Simulation summary

the gas-phase dissociative ionization e⁻ + TiCl3(NEtMe) → TiCl2(NEtMe)⁺ (rearranged) + Cl + 2 e⁻ was studied in B2GP-PLYP-D3(BJ)//ωB97X-D3(BJ) (remark: not checked against measurements), where its thermochemical threshold energy at 0 K equals 11.46 eV.

Within CCSD(T)//ωB97X-D3(BJ), Br atom elimination from MoCl2Br3 upon gas-phase electron capture to leave the MoCl2Br2⁻ anion (remark: not checked against measurements; a large triples correction) is found to have a thermochemical threshold energy at 0 K of -1.63 eV.

Within r2SCAN+rVV10, an inhibitor layer of butanoic acid (bound by nPrCOOH → C4H7O* + O* + ½ H2) on clean (110) surface of tungsten (surface cell area 1.48 nm², 0.7 molecules nm⁻²) (remark: the first product reacted further) is found to have a fraction of the surface covered by the molecules' van der Waals spheres of 0.22, a diameter of the widest opening of 9.3 Å and a mean height of the molecules' top atoms above the surface of 5.1 Å.

Within B3LYP-D4/C-PCM, the third transition state in the aqueous cleavage of the Si-N bond of Si(OH)2-NH in the ring Si(OH)2NH(SiH2NH)3 (a cluster model of silicon nitride) by acid hydrolysis with H3O⁺ (3 further explicit waters, etchant at 1 mol/L, associative path; at this point: Si-N breaks) is found to have a Si-N distance (bond to the leaving group) of 2.338 Å and a magnitude of the imaginary frequency of 110 cm-1.

Within HSE06, Li2Ga (space group Cmcm, #63) (r2SCAN-relaxed structure, c < a < b) is found to have a mean Fermi velocity of 10.4 ×10⁵ m/s.

Within r2SCAN molecular dynamics, the recoil ejection of Cl from the surface of H/Si(100)-(2×1) (1 H per dimer atom) + HCl (0.8 nm⁻²) (outermost Cl coordinated to 1 Si of the surface, one run after a 5.014 eV kick straight out along the normal, lateral cell area 1.18 nm², 0 K) is found to have a greatest force pulling the Cl back of 2.51 eV/Å, a rise of the Cl at the greatest force of 0.60 Å, an angle of its flight from the normal (as the Cl comes clear) of 19 degrees, a kinetic energy of its lateral motion (as the Cl comes clear) of 0.07 eV, a kinetic energy of the slab (as the Cl comes clear) of 0.29 eV and a largest displacement in the slab (as the Cl comes clear) of 0.29 Å.

Within r2SCAN+rVV10, the perovskite phase of CaZrO3 (Pnma phase, (110) film biaxially strained by -2%) (remark: not checked against measurements) is found to have a share of O in the valence band edge of 0.96, a share of Zr in the conduction band edge of 0.87, a share of O in the conduction band edge of 0.08 and a share of Ca in the conduction band edge of 0.05.

t-HfO2 (P42/nmc) with 3.12% N on the anion sites and 1.56% compensating O vacancies (per O site) (epitaxially constrained to the polar phase's -2% biaxially strained (111) plane, in its own most stable orientation, Hf32O61N2 cell) was studied in r2SCAN+rVV10 (remark: not checked against measurements; the tetragonal cell is distorted, and is tetragonal only on average), where its mean optical permittivity equals 4.80.

Within HSE06 on r2SCAN+rVV10 geometries, an antiparallel bilayer of MoSe2 in AbA BaB stacking (stacking listed bottom to top, anions in uppercase) (remark: not checked against measurements) is found to have a valence band maximum relative to the vacuum above (at Γ) of -5.589 eV, a share of the valence band maximum on layer 1 from the bottom of 50 %, a share of the valence band maximum on layer 2 from the bottom of 50 %, a conduction band minimum relative to the vacuum above (at K) of -3.805 eV, a share of the conduction band minimum on layer 1 from the bottom of 50 % and a share of the conduction band minimum on layer 2 from the bottom of 50 %.

Within transition-state theory on rev-vdW-DF2//r2SCAN+rVV10, the reaction Ru(EtCp)2 → Ru(EtCp)* + EtCp* (Ru(EtCp)2 = bis(ethylcyclopentadienyl)ruthenium) at a full inhibitor layer of aniline (bound by aniline → C6H6N* + ½ H2; 2.0 per nm²), less one molecule per cell, on clean (0001) surface of cobalt (surface cell area 1.47 nm², p = 10 Pa) (remark: not checked against measurements; from a constrained structure, not a true saddle; the product can fall back, so it assumes a further step that takes 1 s; the top may be a constrained point on the way into the layer; with estimated vibrations) is found to have a log10 of the net rate per site in s⁻¹, ignoring competing reactions (150 °C) of 3.2, a log10 of the net rate per site in s⁻¹, ignoring competing reactions (250 °C) of 1.1 and a log10 of the net rate per site in s⁻¹, ignoring competing reactions (350 °C) of -1.1.

a 180° wall with an (100) wall plane in the polar o-phase (Pca2_1) of ZrO2 (with the tetragonal pattern reversed and the polar layers in register, strained across the polar axis by -1.5% along a and 0% along b) was studied in r2SCAN+rVV10 (remark: not checked against measurements), where its wall energy equals 203.2 mJ/m², its barrier for the whole wall to move one step (with oxygen crossing the cation plane) equals 28.0 mJ/m², its field that removes the barrier for the whole wall to move at 0 K (with oxygen crossing the cation plane) equals 3.0 MV/cm, its change in polarization across the wall (with oxygen crossing the cation plane) equals 131.9 μC/cm² and its expansion across the wall equals -6 pm.

Within detailed balance with unit sticking on r2SCAN+rVV10//rev-vdW-DF2, Ru(Me-amd)2(CO)2 adsorbed on Ru(10-15) (Me-amd: N,N'-dimethylacetamidinate) (remark: the same calculation in rev-vdW-DF2 missed its lab check on binding energies; some starts fell apart, so it may be short-lived) is found to have a log10 of the desorption rate constant in s⁻¹ (200 °C) of -43.3, a log10 of the desorption rate constant in s⁻¹ (300 °C) of -31.3 and a log10 of the desorption rate constant in s⁻¹ (400 °C) of -23.0.

electron-impact cracking of CF2BrI gas to CF2Br⁺ + I + 2e⁻ was studied in PBE0-D3(BJ)//ωB97X-D3(BJ), where its thermochemical threshold energy at 0 K equals 10.40 eV.

a free-standing (011) slab of polar orthorhombic (Pca21) HfO2 with 10 cation layers (bulk polarization along c, pristine surfaces) was studied in LDA on r2SCAN+rVV10 geometries (remark: not checked against measurements), where its energy of the crystal that it was cut from relative to the bulk monoclinic (P21/c) phase equals 48.6 meV per cation.

the dissociation of adsorbed MoON into adsorbed MoO and N on Mo/N-terminated β-Mo2N(001) was studied in harmonic transition-state theory on r2SCAN+rVV10//rev-vdW-DF2 (remark: the same calculation in rev-vdW-DF2 missed its lab check on barriers), where its log10 of the forward rate constant in s⁻¹ (200 °C) equals 1.6, its log10 of the forward rate constant in s⁻¹ (300 °C) equals 3.6, its log10 of the forward rate constant in s⁻¹ (400 °C) equals 5.1 and its log10 of the backward rate constant in s⁻¹ (300 °C, per site at unit coverages) equals 7.0.

Within ωB97X-D3(BJ), the gas-phase ligand exchange SiCl4 + Al(C2H5)3 → SiCl3CH2CH3 + Al(C2H5)2Cl is found to have a Si-Cl distance (reacting bond in the first reactant) of 2.02 Å, a Si-Cl Mayer bond order (reacting bond in the first reactant) of 1.25, a Hirshfeld charge on the Si in the first reactant of 0.34 e, a Al-C distance (reacting bond in the second reactant) of 1.96 Å, a Al-C Mayer bond order (reacting bond in the second reactant) of 1.03 and a Hirshfeld charge on the Al in the second reactant of 0.57 e.

Within r2SCAN+rVV10, tetraisopropoxohafnium adsorbed on (3 NH2 + 1 NH3) per 4 top Al atoms on AlN(0001) (simulation cell cross-section 1.00 nm²) (remark: crowded by its periodic images; the polar slab has an unscreened field) is found to have a shortest distance from the molecule's Hf to the surface's N of 2.56 Å, a shortest distance from the molecule's O to the surface's H of 2.09 Å and a net Bader charge of the adsorbed molecule of -0.05 e.

H in an interstitial position in zinc-blende GeSi (ordered model, q = +1, n_def = 1×10²⁰ cm⁻³, without phonon-carrier scattering) was studied in r2SCAN + T-matrix and Boltzmann transport (remark: this method missed its lab check on dopants that give free carriers; the real, disordered material conducts heat much less well; rough, as an atom is too loosely held to be harmonic), where its mean phonon-defect scattering rate from the force-constant change alone (0.5 THz) equals 0.0019 ns⁻¹, its mean phonon-defect scattering rate from the force-constant change alone (1 THz) equals 0.032 ns⁻¹, its mean phonon-defect scattering rate from the force-constant change alone (1.5 THz) equals 0.22 ns⁻¹, its mean phonon-defect scattering rate from the force-constant change alone (2 THz) equals 3.3 ns⁻¹, its mean phonon-defect scattering rate from the force-constant change alone (3 THz) equals 43 ns⁻¹ and its mean phonon-defect scattering rate from the force-constant change alone (4 THz) equals 15 ns⁻¹.

An O atom (neighbours Ga at 1.86 Å (which has 3 O), Ga at 1.88 Å (4 O), In at 2.25 Å (6 O); 2.88 Å from the defect) at an O vacancy (charge +1; the missing O was bonded to 1 In and 2 Ga; nearest metals Ga at 1.8 Å, Ga at 1.9 Å, In at 2.0 Å, Ga at 3.0 Å and Ga at 3.3 Å) in amorphous In-Ga mixed oxide with a molar In-to-Ga ratio of 1:2 was studied in LAK on r2SCAN geometries (remark: a learned potential made the glass; this form is never the stable one in HSE06), where its net s spin on the atom (in its PAW sphere) equals 0.007 electrons and its net p spin on the atom (in its PAW sphere) equals 0.051 electrons.

an additional calcium atom in an amorphous SiBCN matrix containing 8% hydrogen (defect charge +2, EF at mid-gap, mean over cells (lowest-energy site in each)) was studied in PBEsol on r2SCAN geometries (remark: not checked against measurements; the glass is a bond-switching model; the guest binds to a flaw of the glass in some cells; the glass settled further in some cells), where its solution energy (against bulk Ca) equals -1.80 eV and its solution energy (against a free Ca atom) equals -3.90 eV.

Within r2SCAN+rVV10, polar orthorhombic (Pca21) Hf0.5Zr0.5O2 with Ge on 6.25% of the cation sites ((111) film at -2% biaxial strain, one quasi-random Hf15Zr15Ge2O64 cell, lowest unconstrained path found for polarization reversal in 32 formula units) is found to have a volume per cation site (at the transition state) of 32.85 Å³ and a calculated band gap (at the transition state) of 4.4 eV.

the reaction WCl5(g) + 2 SiCl4(g) + 13/2 H2(g) → WSi2(s) + 13 HCl(g) was studied in optB88-vdW//rev-vdW-DF2 (remark: this method missed its lab check, putting depositions too far uphill), where its electronic reaction energy equals 6.66 eV, its reaction free energy with each gas at 1 bar (200 °C) equals 4.11 eV, its reaction free energy with each gas at 1 bar (300 °C) equals 3.58 eV and its reaction free energy with each gas at 1 bar (400 °C) equals 3.05 eV.

the gas-phase reaction V(NtBu)Et3 → V(NtBu)Et2 + Et was studied in ωB97M-V//PBE0-D3(BJ), where its bond dissociation enthalpy at 298 K equals 204.7 kJ/mol, its Gibbs energy of reaction at 298 K and 1 bar equals 152 kJ/mol, its Gibbs energy of reaction at 500 K and 1 bar equals 114 kJ/mol and its Gibbs energy of reaction at 700 K and 1 bar equals 76 kJ/mol.

epsilon-hafnium dihydride (space group I4/mmm, #139) (relaxed using the r2SCAN functional) was studied in PBEsol + Boltzmann transport with a constant mean free path (remark: the same calculation in r2SCAN missed its lab check), where its ordinary weak-field Hall coefficient at 295 K (negative if electron-like) (field along a) equals -1.77 ×10⁻¹⁰ m³/C, its ordinary weak-field Hall coefficient at 295 K (negative if electron-like) (field along c) equals -8.06 ×10⁻¹⁰ m³/C and its ordinary weak-field Hall coefficient at 295 K (negative if electron-like) (averaged over directions) equals -3.87 ×10⁻¹⁰ m³/C.